First-principles data

Within DFT (r2SCAN), one impact of a neutral 25 eV Kr atom on Mo(110) with 0.5 ML O in threefold hollows, (2×1) (perpendicular incidence, target point 0.1 Å from the highest Mo, line 1.77 Å from O lying 1.1 Å above the top and 1.78 Å from O lying 1.1 Å above the top, substrate at 0 K) (remark: not checked against measurements; one trajectory, not a mean) is found to have a lasting change in total energy on going from the undisturbed target and free incident particle to the relaxed target plus any departed particles at rest of 0.43 eV.